Crystal & Symmetry & Method & Result \\
\hline
Ca8PtAu2 & C2/m & DFT (r2SCAN) & interband ε2 (3 eV) 2.4; interband ε2 (5 eV) 3.4 \\
Mg2Au3Al & #65 & DFT (r2SCAN) & interband ε2 (0.5 eV) 68; interband ε2 (0.75 eV) 51; interband ε2 (1 eV) 37; interband ε2 (1.25 eV) 39; interband ε2 (1.5 eV) 29; interband ε2 (2 eV) 20 \\